Calculated properties

[DFT-HSE06] TiTa2CN2 (P-3m1): lowest ω_opt(Γ) (< 0 if imaginary) = 119.8 1/cm
[DFT-r2SCAN] ScZr3C (Pm-3m, no. 221), in the unit cell of ScZr3O: lowest ω_opt(Γ) (< 0 if imaginary) = 141.2 1/cm